Relaxed structures from a DFT study of Sn at the coincidence interface of Cu(111) with Mo(110)

They can include metastable forms and reference structures, such as a clean host or a free molecule. Learned potentials proposed many of the starting structures, and made any amorphous part.

A periodic cell (Cu119Mo64Sn), relaxed in r2SCAN with the first 36 atoms held:
184
Lattice="0 8.7579 0 -12.641 0 0 0 0.8356 21.565" pbc="T T T"
Mo -6.315 2.21 18.606
Mo -3.156 2.21 18.606
Mo -12.635 2.297 18.583
Mo -9.477 2.297 18.583
Mo -7.895 4.444 18.608
Mo -4.735 4.381 18.596
Mo -1.576 4.444 18.608
Mo -11.056 4.502 18.569
Mo -6.315 6.589 18.606
Mo -3.156 6.589 18.606
Mo -12.635 6.676 18.583
Mo -9.477 6.676 18.583
Mo -7.895 8.823 18.608
Mo -4.735 8.76 18.596
Mo -1.576 8.823 18.608
Mo -11.056 8.881 18.569
Cu -12.337 0.943 20.82
Cu -9.775 0.943 20.82
Cu -4.735 1.408 20.832
Cu -11.056 3.079 20.787
Cu -12.337 5.322 20.82
Cu -9.775 5.322 20.82
Cu -4.735 5.787 20.832
Cu -11.056 7.458 20.787
Cu -7.267 1.236 20.907
Cu -2.204 1.236 20.907
Cu -8.517 3.266 20.888
Cu -0.954 3.266 20.888
Cu -6.01 3.55 20.863
Cu -3.46 3.55 20.863
Cu -7.267 5.615 20.907
Cu -2.204 5.615 20.907
Cu -8.517 7.645 20.888
Cu -0.954 7.645 20.888
Cu -6.01 7.929 20.863
Cu -3.46 7.929 20.863
Cu -12.306 1.748 1.338
Cu -9.766 1.75 1.342
Cu -11.035 3.924 1.321
Cu -12.305 6.129 1.335
Cu -9.764 6.13 1.338
Cu -11.036 8.303 1.323
Cu -2.212 1.849 1.395
Cu -7.216 1.852 1.396
Cu -4.714 1.902 1.382
Cu -8.489 3.985 1.371
Cu -0.941 3.984 1.367
Cu -5.962 4.08 1.391
Cu -3.47 4.079 1.391
Cu -7.216 6.233 1.393
Cu -2.213 6.23 1.395
Cu -4.715 6.282 1.382
Cu -8.487 8.366 1.369
Cu -0.941 8.362 1.372
Cu -5.959 8.459 1.394
Cu -3.467 8.455 1.397
Cu -11.017 1.068 3.39
Cu -8.481 1.099 3.42
Cu -0.909 1.09 3.419
Cu -12.28 3.263 3.389
Cu -9.751 3.268 3.396
Cu -7.215 3.309 3.446
Cu -2.177 3.305 3.436
Cu -11.012 5.45 3.381
Cu -8.481 5.479 3.414
Cu -0.907 5.474 3.412
Cu -12.281 7.641 3.397
Cu -9.747 7.651 3.391
Cu -7.213 7.691 3.445
Cu -5.948 1.133 3.463
Cu -3.438 1.128 3.462
Cu -4.698 3.325 3.458
Cu -5.955 5.515 3.457
Cu -3.441 5.511 3.457
Cu -4.693 7.703 3.471
Cu -2.176 7.681 3.454
Cu -12.236 4.741 5.434
Cu -10.978 6.929 5.443
Cu -12.25 0.352 5.458
Cu -9.729 0.365 5.462
Cu -7.202 0.394 5.504
Cu -4.669 0.41 5.54
Cu -2.141 0.379 5.503
Cu -10.99 2.543 5.453
Cu -8.472 2.564 5.48
Cu -5.939 2.596 5.524
Cu -3.411 2.594 5.504
Cu -0.872 2.557 5.459
Cu -9.727 4.743 5.455
Cu -7.21 4.773 5.498
Cu -4.687 4.798 5.512
Cu -2.14 4.774 5.482
Cu -8.468 6.946 5.475
Cu -0.871 6.934 5.479
Cu -5.939 6.978 5.528
Cu -3.409 6.967 5.534
Cu -12.201 1.791 7.515
Cu -9.711 1.79 7.542
Cu -2.112 1.849 7.519
Cu -10.943 3.977 7.521
Cu -8.464 4.008 7.535
Cu -0.79 4.05 7.467
Cu -3.432 4.12 7.515
Cu -12.186 6.199 7.5
Cu -9.705 6.171 7.535
Cu -10.947 8.357 7.527
Cu -8.463 8.388 7.538
Cu -0.831 8.399 7.538
Cu -7.204 1.863 7.557
Cu -4.666 1.923 7.596
Cu -5.945 4.104 7.575
Cu -7.206 6.247 7.556
Cu -4.666 6.307 7.609
Cu -2.109 6.265 7.57
Cu -5.932 8.476 7.586
Cu -3.389 8.467 7.6
Cu -8.414 1.027 9.618
Cu -0.799 1.117 9.605
Cu -12.118 3.191 9.606
Cu -7.179 3.364 9.611
Sn -2.078 3.513 9.641
Cu -10.921 5.318 9.647
Cu -8.415 5.411 9.617
Cu -0.741 5.642 9.589
Cu -12.169 7.633 9.601
Cu -7.176 7.748 9.614
Cu -2.075 7.861 9.649
Cu -10.925 0.945 9.661
Cu -5.925 1.316 9.669
Cu -3.4 1.293 9.675
Cu -9.648 3.128 9.66
Cu -4.715 3.595 9.713
Cu -5.934 5.704 9.668
Cu -3.387 5.827 9.737
Cu -9.666 7.508 9.657
Cu -4.671 7.954 9.717
Mo -11.07 2.288 11.922
Mo -7.909 2.251 11.906
Mo -6.338 4.401 11.927
Mo -9.5 4.477 11.91
Mo -0.014 4.461 11.916
Mo -7.915 6.631 11.909
Mo -1.599 6.604 11.925
Mo -11.073 6.666 11.905
Mo -3.185 8.747 11.947
Mo -6.336 8.78 11.928
Mo -0.007 8.819 11.909
Mo -9.49 8.852 11.915
Mo -4.754 2.178 11.956
Mo -1.591 2.178 11.988
Mo -3.224 4.405 12.019
Mo -4.775 6.573 11.956
Mo -6.332 2.225 14.145
Mo -9.489 2.268 14.13
Mo -0.005 2.251 14.143
Mo -7.913 4.437 14.136
Mo -11.074 4.461 14.125
Mo -9.49 6.647 14.13
Mo -0.009 6.635 14.135
Mo -11.069 8.835 14.131
Mo -7.91 8.817 14.138
Mo -3.172 2.205 14.17
Mo -4.759 4.404 14.17
Mo -1.587 4.427 14.159
Mo -6.336 6.606 14.152
Mo -3.171 6.601 14.17
Mo -4.752 8.778 14.16
Mo -1.589 8.789 14.157
Mo -7.903 2.25 16.382
Mo -4.745 2.214 16.393
Mo -1.58 2.243 16.388
Mo -11.06 2.281 16.367
Mo -6.327 4.416 16.39
Mo -3.162 4.412 16.395
Mo -9.481 4.462 16.371
Mo -0.001 4.458 16.373
Mo -7.905 6.63 16.382
Mo -4.744 6.595 16.394
Mo -1.581 6.624 16.392
Mo -11.062 6.658 16.365
Mo -9.481 8.841 16.371
Mo -6.325 8.796 16.387
Mo -3.16 8.791 16.399
Mo 0 8.836 16.376

A periodic cell (Cu119Mo64Sn), relaxed in r2SCAN with the first 36 atoms held:
184
Lattice="0 8.7579 0 -12.641 0 0 0 0.8356 21.565" pbc="T T T"
Mo -6.315 2.21 18.606
Mo -3.156 2.21 18.606
Mo -12.635 2.297 18.583
Mo -9.477 2.297 18.583
Mo -7.895 4.444 18.608
Mo -4.735 4.381 18.596
Mo -1.576 4.444 18.608
Mo -11.056 4.502 18.569
Mo -6.315 6.589 18.606
Mo -3.156 6.589 18.606
Mo -12.635 6.676 18.583
Mo -9.477 6.676 18.583
Mo -7.895 8.823 18.608
Mo -4.735 8.76 18.596
Mo -1.576 8.823 18.608
Mo -11.056 8.881 18.569
Cu -12.337 0.943 20.82
Cu -9.775 0.943 20.82
Cu -4.735 1.408 20.832
Cu -11.056 3.079 20.787
Cu -12.337 5.322 20.82
Cu -9.775 5.322 20.82
Cu -4.735 5.787 20.832
Cu -11.056 7.458 20.787
Cu -7.267 1.236 20.907
Cu -2.204 1.236 20.907
Cu -8.517 3.266 20.888
Cu -0.954 3.266 20.888
Cu -6.01 3.55 20.863
Cu -3.46 3.55 20.863
Cu -7.267 5.615 20.907
Cu -2.204 5.615 20.907
Cu -8.517 7.645 20.888
Cu -0.954 7.645 20.888
Cu -6.01 7.929 20.863
Cu -3.46 7.929 20.863
Cu -12.341 1.734 1.334
Cu -9.802 1.739 1.342
Cu -11.071 3.911 1.321
Cu -12.342 6.111 1.338
Cu -9.803 6.118 1.345
Cu -11.072 8.288 1.323
Cu -7.26 1.84 1.402
Cu -2.254 1.836 1.385
Cu -4.76 1.89 1.38
Cu -8.528 3.977 1.374
Cu -0.978 3.968 1.363
Cu -6.005 4.069 1.395
Cu -3.512 4.066 1.387
Cu -7.259 6.221 1.401
Cu -2.251 6.212 1.389
Cu -4.757 6.269 1.384
Cu -0.978 8.346 1.363
Cu -8.53 8.354 1.378
Cu -6.003 8.446 1.399
Cu -3.511 8.443 1.387
Cu -11.09 1.045 3.387
Cu -8.561 1.078 3.429
Cu -3.519 1.106 3.445
Cu -0.983 1.065 3.401
Cu -12.354 3.24 3.389
Cu -9.825 3.248 3.397
Cu -7.294 3.292 3.45
Cu -2.253 3.277 3.428
Cu -11.091 5.424 3.395
Cu -0.982 5.438 3.413
Cu -8.559 5.46 3.426
Cu -12.355 7.614 3.392
Cu -9.83 7.624 3.408
Cu -2.25 7.653 3.432
Cu -6.031 1.112 3.466
Cu -4.777 3.306 3.456
Cu -6.029 5.493 3.464
Cu -3.514 5.485 3.458
Cu -7.293 7.67 3.455
Cu -4.77 7.681 3.466
Cu -12.362 0.31 5.445
Cu -11.098 2.511 5.447
Cu -0.982 2.518 5.447
Cu -9.852 0.328 5.473
Cu -2.252 0.345 5.464
Cu -7.321 0.371 5.514
Cu -4.786 0.385 5.524
Cu -8.585 2.54 5.484
Cu -6.057 2.579 5.519
Cu -3.532 2.563 5.489
Cu -12.359 4.691 5.466
Cu -9.845 4.711 5.467
Cu -2.251 4.713 5.486
Cu -7.317 4.754 5.508
Cu -4.786 4.767 5.527
Cu -11.111 6.883 5.471
Cu -8.586 6.919 5.489
Cu -3.512 6.937 5.517
Cu -0.981 6.875 5.457
Cu -6.049 6.955 5.527
Cu -12.341 1.751 7.482
Cu -9.863 1.761 7.537
Cu -2.292 1.83 7.475
Cu -11.104 3.932 7.541
Cu -8.605 3.999 7.539
Cu -0.983 3.951 7.529
Cu -9.865 6.138 7.541
Cu -2.259 6.153 7.534
Cu -0.992 8.276 7.468
Cu -8.612 8.374 7.547
Cu -7.344 1.864 7.561
Cu -4.824 1.899 7.572
Cu -3.542 4.04 7.564
Cu -6.074 4.092 7.585
Cu -12.365 6.101 7.561
Cu -7.339 6.244 7.566
Cu -4.802 6.276 7.59
Cu -11.115 8.294 7.555
Cu -3.54 8.43 7.562
Cu -6.074 8.464 7.587
Sn -1.051 0.952 9.625
Cu -8.568 1.086 9.601
Cu -3.641 1.275 9.636
Cu -9.825 3.143 9.636
Cu -12.35 3.164 9.639
Cu -2.327 3.337 9.612
Cu -7.338 3.426 9.631
Cu -1.05 5.353 9.627
Cu -8.575 5.462 9.601
Cu -3.593 5.578 9.635
Cu -9.826 7.511 9.642
Cu -2.376 7.566 9.585
Cu -7.337 7.799 9.636
Cu -11.035 0.878 9.691
Cu -6.103 1.333 9.688
Cu -4.839 3.516 9.694
Cu -11.088 5.27 9.683
Cu -6.087 5.713 9.69
Cu -12.384 7.4 9.709
Cu -4.833 7.906 9.692
Mo -7.86 2.227 11.909
Mo -4.701 2.191 11.949
Mo -11.015 2.304 11.934
Mo -6.276 4.383 11.935
Mo -3.116 4.417 11.924
Mo -12.586 4.489 11.921
Mo -9.433 4.456 11.907
Mo -7.855 6.601 11.912
Mo -4.693 6.571 11.935
Mo -1.528 6.633 11.919
Mo -10.999 6.665 11.931
Mo -9.431 8.835 11.91
Mo -6.27 8.761 11.933
Mo -3.111 8.773 11.928
Mo -1.538 2.299 11.982
Mo -12.544 8.835 12.002
Mo -6.29 2.221 14.145
Mo -9.448 2.264 14.133
Mo -7.868 4.429 14.139
Mo -11.028 4.469 14.14
Mo -9.443 6.641 14.14
Mo -6.289 6.599 14.145
Mo -3.13 6.609 14.149
Mo -7.866 8.809 14.137
Mo -4.706 8.784 14.145
Mo -3.133 2.235 14.155
Mo -12.608 2.282 14.155
Mo -4.71 4.41 14.151
Mo -1.55 4.456 14.154
Mo -12.609 6.645 14.153
Mo -11.02 8.842 14.153
Mo -1.552 8.817 14.157
Mo -7.877 2.248 16.382
Mo -4.72 2.219 16.387
Mo -11.038 2.286 16.372
Mo -1.56 2.257 16.386
Mo -6.298 4.416 16.386
Mo -3.138 4.422 16.391
Mo -12.62 4.467 16.381
Mo -9.455 4.461 16.374
Mo -7.875 6.627 16.382
Mo -4.718 6.598 16.386
Mo -1.558 6.635 16.39
Mo -11.036 6.661 16.374
Mo -12.619 8.845 16.379
Mo -9.453 8.841 16.375
Mo -6.299 8.795 16.386
Mo -3.139 8.799 16.388

A periodic cell (Cu119Mo64Sn), relaxed in r2SCAN with the first 36 atoms held:
184
Lattice="0 8.7579 0 -12.641 0 0 0 0.8356 21.565" pbc="T T T"
Mo -6.315 2.21 18.606
Mo -3.156 2.21 18.606
Mo -12.635 2.297 18.583
Mo -9.477 2.297 18.583
Mo -7.895 4.444 18.608
Mo -4.735 4.381 18.596
Mo -1.576 4.444 18.608
Mo -11.056 4.502 18.569
Mo -6.315 6.589 18.606
Mo -3.156 6.589 18.606
Mo -12.635 6.676 18.583
Mo -9.477 6.676 18.583
Mo -7.895 8.823 18.608
Mo -4.735 8.76 18.596
Mo -1.576 8.823 18.608
Mo -11.056 8.881 18.569
Cu -12.337 0.943 20.82
Cu -9.775 0.943 20.82
Cu -4.735 1.408 20.832
Cu -11.056 3.079 20.787
Cu -12.337 5.322 20.82
Cu -9.775 5.322 20.82
Cu -4.735 5.787 20.832
Cu -11.056 7.458 20.787
Cu -7.267 1.236 20.907
Cu -2.204 1.236 20.907
Cu -8.517 3.266 20.888
Cu -0.954 3.266 20.888
Cu -6.01 3.55 20.863
Cu -3.46 3.55 20.863
Cu -7.267 5.615 20.907
Cu -2.204 5.615 20.907
Cu -8.517 7.645 20.888
Cu -0.954 7.645 20.888
Cu -6.01 7.929 20.863
Cu -3.46 7.929 20.863
Cu -12.33 1.728 1.327
Cu -9.787 1.731 1.335
Cu -11.057 3.904 1.315
Cu -12.328 6.103 1.337
Cu -9.788 6.11 1.342
Cu -11.058 8.28 1.318
Cu -7.243 1.838 1.4
Cu -2.241 1.834 1.389
Cu -4.742 1.888 1.387
Cu -8.509 3.973 1.368
Cu -0.966 3.965 1.363
Cu -5.986 4.068 1.394
Cu -3.498 4.067 1.39
Cu -7.241 6.22 1.399
Cu -2.236 6.213 1.397
Cu -4.74 6.271 1.385
Cu -8.515 8.348 1.378
Cu -0.964 8.341 1.365
Cu -5.986 8.446 1.399
Cu -3.491 8.442 1.399
Cu -11.061 1.029 3.372
Cu -8.532 1.069 3.425
Cu -0.958 1.057 3.4
Cu -12.327 3.23 3.377
Cu -9.786 3.24 3.38
Cu -7.259 3.288 3.445
Cu -2.237 3.281 3.427
Cu -11.06 5.406 3.391
Cu -0.955 5.43 3.419
Cu -8.526 5.453 3.422
Cu -12.327 7.589 3.385
Cu -9.802 7.61 3.405
Cu -6.001 1.11 3.471
Cu -3.486 1.105 3.466
Cu -4.747 3.304 3.464
Cu -5.998 5.493 3.462
Cu -3.489 5.489 3.463
Cu -7.264 7.666 3.456
Cu -4.742 7.683 3.471
Cu -2.218 7.652 3.453
Cu -12.322 0.258 5.403
Cu -11.024 2.514 5.4
Cu -0.981 2.533 5.416
Cu -9.799 0.306 5.467
Cu -2.218 0.344 5.503
Cu -7.276 0.361 5.516
Cu -4.747 0.385 5.54
Cu -8.523 2.53 5.473
Cu -6.008 2.573 5.527
Cu -3.496 2.568 5.517
Cu -12.318 4.686 5.464
Cu -9.788 4.698 5.461
Cu -7.267 4.746 5.505
Cu -2.226 4.729 5.495
Cu -4.749 4.769 5.532
Cu -11.059 6.856 5.471
Cu -8.539 6.903 5.488
Cu -3.482 6.942 5.53
Cu -0.945 6.869 5.48
Cu -6.009 6.953 5.532
Cu -9.719 1.746 7.537
Cu -8.533 3.974 7.54
Cu -0.977 4.014 7.543
Sn -12.309 1.729 7.569
Cu -7.264 1.837 7.568
Cu -2.287 1.83 7.562
Cu -4.768 1.892 7.603
Cu -11.017 3.978 7.56
Cu -6.016 4.074 7.591
Cu -3.503 4.061 7.587
Cu -12.315 6.109 7.567
Cu -9.79 6.114 7.552
Cu -7.28 6.214 7.568
Cu -2.23 6.185 7.564
Cu -4.757 6.271 7.604
Cu -11.02 8.225 7.581
Cu -8.537 8.339 7.552
Cu -0.975 8.261 7.552
Cu -6.016 8.445 7.597
Cu -3.498 8.433 7.593
Cu -8.513 1.035 9.618
Cu -2.254 3.349 9.629
Cu -7.274 3.38 9.626
Cu -8.521 5.41 9.612
Cu -0.996 5.389 9.634
Cu -2.265 7.699 9.619
Cu -7.269 7.758 9.631
Cu -1.044 0.976 9.697
Cu -6.023 1.317 9.695
Cu -3.514 1.294 9.676
Cu -9.781 3.105 9.669
Cu -4.762 3.544 9.715
Cu -11.073 5.247 9.708
Cu -6.023 5.693 9.688
Cu -3.504 5.659 9.674
Cu -12.371 7.457 9.699
Cu -9.772 7.469 9.674
Cu -4.763 7.923 9.717
Cu -11.041 0.826 9.775
Cu -12.38 3.106 9.766
Mo -7.881 2.233 11.914
Mo -1.552 2.259 11.933
Mo -6.301 4.382 11.933
Mo -3.135 4.398 11.937
Mo -12.615 4.493 11.944
Mo -9.462 4.468 11.918
Mo -7.881 6.609 11.911
Mo -4.716 6.564 11.948
Mo -1.552 6.633 11.917
Mo -11.037 6.682 11.935
Mo -9.453 8.845 11.924
Mo -6.298 8.761 11.938
Mo -3.128 8.777 11.927
Mo -12.608 8.856 11.949
Mo -4.717 2.184 11.953
Mo -11.029 2.303 11.956
Mo -6.305 2.221 14.148
Mo -12.627 2.276 14.148
Mo -9.461 2.269 14.143
Mo -7.884 4.434 14.14
Mo -1.566 4.446 14.149
Mo -11.044 4.475 14.146
Mo -9.462 6.647 14.14
Mo -6.305 6.598 14.147
Mo -3.145 6.607 14.149
Mo -12.627 6.656 14.149
Mo -11.041 8.848 14.147
Mo -7.881 8.811 14.143
Mo -1.566 8.819 14.146
Mo -3.146 2.227 14.152
Mo -4.724 4.404 14.152
Mo -4.725 8.781 14.153
Mo -4.727 2.217 16.388
Mo -11.047 2.286 16.373
Mo -7.885 2.25 16.382
Mo -1.568 2.254 16.385
Mo -6.307 4.415 16.386
Mo -3.146 4.42 16.389
Mo -12.629 4.468 16.378
Mo -9.465 4.465 16.376
Mo -7.885 6.628 16.383
Mo -4.727 6.596 16.388
Mo -1.568 6.634 16.387
Mo -11.046 6.665 16.374
Mo -12.629 8.847 16.378
Mo -9.463 8.842 16.376
Mo -6.308 8.794 16.386
Mo -3.147 8.797 16.389

A slab (Cu119Mo64Sn), relaxed in r2SCAN with the first 36 atoms held:
184
Lattice="0 8.7579 0 -12.641 0 0 0 0 32.21" pbc="T T F"
Mo -4.735 0.002 13.129
Mo -11.056 0.123 13.102
Mo -7.895 0.065 13.141
Mo -1.576 0.065 13.141
Mo -6.315 2.21 13.139
Mo -3.156 2.21 13.139
Mo -12.635 2.297 13.116
Mo -9.477 2.297 13.116
Mo -7.895 4.444 13.141
Mo -4.735 4.381 13.129
Mo -1.576 4.444 13.141
Mo -11.056 4.502 13.102
Mo -6.315 6.589 13.139
Mo -3.156 6.589 13.139
Mo -12.635 6.676 13.116
Mo -9.477 6.676 13.116
Cu -11.056 3.079 15.319
Cu -11.056 7.458 15.319
Cu -12.337 0.943 15.353
Cu -9.775 0.943 15.353
Cu -7.267 1.236 15.44
Cu -2.204 1.236 15.44
Cu -4.735 1.408 15.365
Cu -8.517 3.266 15.421
Cu -0.954 3.266 15.421
Cu -6.01 3.55 15.396
Cu -3.46 3.55 15.396
Cu -12.337 5.322 15.353
Cu -9.775 5.322 15.353
Cu -7.267 5.615 15.44
Cu -2.204 5.615 15.44
Cu -4.735 5.787 15.365
Cu -8.517 7.645 15.421
Cu -0.954 7.645 15.421
Cu -6.01 7.929 15.396
Cu -3.46 7.929 15.396
Mo -12.636 0.073 6.493
Mo -9.473 0.073 6.494
Mo -6.314 0.058 6.501
Mo -3.155 0.059 6.501
Mo -4.735 2.245 6.502
Mo -11.054 2.266 6.492
Mo -7.894 2.256 6.498
Mo -1.575 2.256 6.497
Mo -6.315 4.438 6.501
Mo -3.155 4.437 6.501
Mo -12.636 4.452 6.494
Mo -9.473 4.452 6.494
Mo -11.054 6.644 6.493
Mo -7.893 6.634 6.498
Mo -4.735 6.623 6.502
Mo -1.576 6.634 6.497
Mo -11.056 0.077 8.648
Mo -11.056 4.456 8.648
Mo -7.894 0.066 8.656
Mo -4.734 0.055 8.66
Mo -1.575 0.066 8.656
Mo -6.314 2.248 8.66
Mo -3.155 2.247 8.659
Mo -12.636 2.263 8.65
Mo -9.474 2.263 8.651
Mo -7.894 4.445 8.656
Mo -4.734 4.434 8.66
Mo -1.575 4.445 8.656
Mo -12.636 6.642 8.65
Mo -9.474 6.642 8.651
Mo -6.314 6.627 8.659
Mo -3.155 6.627 8.659
Mo -6.315 0.047 10.912
Mo -3.155 0.046 10.912
Mo -12.637 0.084 10.899
Mo -9.473 0.084 10.899
Mo -4.735 2.228 10.911
Mo -11.056 2.282 10.895
Mo -7.894 2.255 10.908
Mo -1.576 2.255 10.908
Mo -6.315 4.426 10.912
Mo -3.155 4.426 10.912
Mo -12.637 4.463 10.9
Mo -9.474 4.463 10.9
Mo -7.894 6.635 10.909
Mo -4.735 6.607 10.911
Mo -1.576 6.634 10.908
Mo -11.055 6.66 10.895
Cu -11.056 0.358 17.43
Cu -12.326 2.562 17.448
Cu -9.785 2.562 17.447
Cu -11.056 4.735 17.432
Cu -12.326 6.941 17.447
Cu -9.785 6.941 17.448
Cu -8.509 0.42 17.477
Cu -0.961 0.419 17.477
Cu -5.981 0.512 17.496
Cu -3.488 0.511 17.496
Cu -7.238 2.665 17.498
Cu -4.734 2.714 17.484
Cu -2.232 2.663 17.499
Cu -8.511 4.799 17.477
Cu -0.959 4.797 17.476
Cu -5.982 4.892 17.496
Cu -3.488 4.891 17.495
Cu -7.238 7.044 17.5
Cu -2.232 7.043 17.5
Cu -4.734 7.095 17.486
Cu -11.055 1.867 19.503
Cu -8.518 1.893 19.533
Cu -0.952 1.891 19.532
Cu -12.324 4.063 19.512
Cu -9.788 4.064 19.513
Cu -11.056 6.244 19.503
Cu -8.517 6.272 19.533
Cu -0.953 6.27 19.532
Cu -12.323 8.441 19.508
Cu -9.787 8.443 19.509
Cu -5.99 1.923 19.564
Cu -3.48 1.922 19.564
Cu -7.253 4.102 19.553
Cu -4.735 4.114 19.565
Cu -2.217 4.101 19.552
Cu -5.99 6.302 19.564
Cu -3.48 6.302 19.563
Cu -7.252 8.481 19.556
Cu -4.735 8.496 19.57
Cu -2.218 8.48 19.555
Cu -12.321 1.154 21.577
Cu -9.79 1.156 21.578
Cu -7.258 1.173 21.616
Cu -4.736 1.181 21.64
Cu -2.213 1.172 21.612
Cu -11.056 3.342 21.573
Cu -8.523 3.352 21.598
Cu -5.997 3.366 21.628
Cu -3.474 3.366 21.627
Cu -0.947 3.351 21.594
Cu -12.324 5.533 21.578
Cu -9.787 5.534 21.58
Cu -7.256 5.549 21.619
Cu -2.215 5.548 21.617
Cu -4.736 5.555 21.628
Cu -11.056 7.72 21.569
Cu -8.523 7.733 21.596
Cu -5.996 7.745 21.628
Cu -3.475 7.745 21.627
Cu -0.948 7.731 21.594
Cu -11.056 0.424 23.631
Cu -8.531 0.428 23.649
Cu -0.941 0.427 23.646
Cu -12.319 2.615 23.637
Cu -9.794 2.616 23.638
Cu -11.056 4.805 23.627
Cu -12.318 6.994 23.631
Cu -9.794 6.995 23.633
Cu -6.002 0.434 23.682
Cu -3.471 0.433 23.681
Cu -7.263 2.622 23.674
Cu -4.736 2.634 23.705
Cu -2.209 2.621 23.671
Cu -8.526 4.806 23.656
Cu -5.99 4.804 23.697
Cu -3.483 4.803 23.697
Cu -0.946 4.804 23.653
Cu -7.265 6.994 23.669
Cu -4.736 6.994 23.682
Cu -2.208 6.993 23.667
Cu -11.055 1.877 25.678
Cu -8.551 1.876 25.693
Cu -6.033 1.85 25.739
Cu -3.436 1.85 25.736
Cu -0.918 1.876 25.69
Cu -12.305 4.069 25.679
Cu -9.806 4.069 25.681
Cu -7.319 4.075 25.729
Cu -2.151 4.074 25.725
Cu -11.056 6.257 25.675
Cu -8.55 6.268 25.691
Cu -6.029 6.307 25.734
Cu -3.441 6.307 25.733
Cu -0.92 6.268 25.688
Cu -12.309 8.447 25.68
Cu -9.802 8.447 25.682
Cu -7.285 8.455 25.704
Cu -4.735 8.46 25.712
Cu -2.184 8.455 25.701
Sn -4.735 4.077 26.325
